{"compound": "Se5 Sn4", "space_group": "I4/m", "method": "SCAN+rVV10", "theoretical band gap [eV]": 0.00}
{"compound": "Hf1 N5 Ti2 W2", "space_group": "R3m", "method": "PBEsol", "theoretical band gap [eV]": 0.00}